First-principles data

formula, case, method, remark, result
amorphous InGaZnO4 of low density (4.75 g/cm³), "In atom (with a share of the trapped electrons; neighbours O at 2.12, 2.14 and 2.19 Å; nearest metal Zn at 2.57 Å; 3.12 Å from the defect) at interstitial H (charge -1; as a hydroxyl; nearest metals Zn at 2.6 Å, In at 2.7 Å, Ga at 2.7 Å, Zn at 2.8 Å and Ga at 2.9 Å)", HSE06 ΔSCF on r2SCAN geometries, "not checked against measurements; a learned potential made the glass; metals trap two of the electrons, and in HSE06 such forms are almost never as stable as charge +1; includes a lasting rearrangement of the glass; without the cell's charged background, about 0.2 eV higher per unit of positive charge", "In 3d chemical shift in binding energy, referenced to the average of all In sites in the defect-free film -0.36 eV"
non-crystalline In–Ga–Zn oxide with [In]:[Ga]:[Zn] = 5:1:6, metal with a share of the trapped electrons at an O vacancy (charge 0), LAK ΔSCF on r2SCAN geometries, not checked against measurements; a learned potential made the glass; some sites may ionize in a larger cell; some sites include a lasting rearrangement of the glass, "shift in In 3d core-electron binding energy (ΔCEBE) from the In average of the film without defects, maximum of 15 indium sites 0.16 eV; site-to-site variation (1σ) in the In 3d core-level shift across the 15 sites where the atom in question is In 0.28 eV; mean In 3d core-level binding-energy shift over the 8 sites bonded to 3 O (relative to the In mean in the defect-free film) -0.29 eV; mean In 3d core-level binding-energy shift over the 6 sites bonded to 4 O (relative to the In mean in the defect-free film) -0.36 eV"
HfO2 on In-terminated InAs(001), In atom (bonded to 4 As at 2.64 to 2.66 Å; 6.6 Å into the InAs from the interface) in a stack, PBEsol ΔSCF on HSE06 geometries, atoms' shifts narrowly missed their lab check; one small model of the interface, In 3d core-level shift with respect to the mean binding energy in the InAs interior 0.02 eV; initial-state contribution to the In 3d core-level shift relative to the mean line inside the InAs 0.02 eV; screening contribution to the In 3d binding energy shift relative to the average in the InAs interior 0.00 eV
non-crystalline In–Ga–Zn oxide with [In]:[Ga]:[Zn] = 10:1:1, "In atom (neighbours O at 2.02, 2.09, 2.10 and 2.11 Å; nearest metal Zn at 3.36 Å; 2.11 Å from the defect) at an O vacancy (charge +2; the missing O was bonded to 3 In; nearest metals In at 2.1 Å, In at 2.3 Å, In at 2.5 Å, In at 2.9 Å and In at 3.4 Å)", HSE06 ΔSCF on r2SCAN geometries, "not checked against measurements; a learned potential made the glass; without the cell's charged background, about 0.2 eV higher per unit of positive charge", "In 3d chemical shift in binding energy, referenced to the average of all In sites in the defect-free film 0.77 eV"
In-Zn-O in the amorphous phase (In:Zn at. ratio 1:3), "In atom (with a share of the trapped electrons; neighbours O at 2.11, 2.14 and 2.15 Å; nearest metal Zn at 2.59 Å; 2.41 Å from the defect) at interstitial H (charge -1; as a hydroxyl; nearest metals In at 2.4 Å, Zn at 2.5 Å, Zn at 2.6 Å, Zn at 2.8 Å and Zn at 2.9 Å)", r2SCAN ΔSCF, "not checked against measurements; a learned potential made the glass; it may ionize in a larger cell; metals trap two of the electrons, and in HSE06 such forms are almost never as stable as charge +1; includes a lasting rearrangement of the glass; without the cell's charged background, about 0.2 eV higher per unit of positive charge", "In 3d chemical shift in binding energy, referenced to the average of all In sites in the defect-free film -0.54 eV"
amorphous In-Ga-Zn oxide (In:Ga:Zn = 3:1:1), "In atom (with a share of the trapped electrons; neighbours O at 2.13, 2.14, 2.34 and 2.39 Å; nearest metal Ga at 2.68 Å; 1.66 Å from the defect) at an O vacancy (charge 0; the missing O was bonded to 1 In and 2 Ga; nearest metals Ga at 1.6 Å, In at 1.7 Å, Ga at 2.4 Å, Zn at 2.6 Å and In at 3.4 Å)", LAK ΔSCF on r2SCAN geometries, not checked against measurements; a learned potential made the glass, "In 3d chemical shift in binding energy, referenced to the average of all In sites in the defect-free film -0.27 eV"
non-crystalline In–Ga–Zn oxide with [In]:[Ga]:[Zn] = 2:2:1, "In atom (neighbours O at 2.11, 2.11, 2.13, 2.14, 2.33 and 2.45 Å; nearest metal Ga at 3.01 Å), defect-free, quenched sample 4", LAK ΔSCF on r2SCAN geometries, not checked against measurements; a learned potential made the glass, "In 3d chemical shift in binding energy, referenced to the average of all In sites in the defect-free film 0.00 eV"
In-Zn-O in the amorphous phase (In:Zn at. ratio 5:1), "In atom (with a share of the trapped electrons; neighbours O at 2.13, 2.23 and 2.39 Å; nearest metal In at 2.99 Å; 3.69 Å from the defect) at interstitial H (charge -1; as a hydroxyl; nearest metals Zn at 2.1 Å, In at 2.5 Å, In at 2.5 Å, In at 2.6 Å and In at 3.2 Å)", HSE06 ΔSCF on r2SCAN geometries, "not checked against measurements; a learned potential made the glass; it may ionize in a larger cell; metals trap two of the electrons, and in HSE06 such forms are almost never as stable as charge +1; without the cell's charged background, about 0.2 eV higher per unit of positive charge", "In 3d chemical shift in binding energy, referenced to the average of all In sites in the defect-free film -0.19 eV"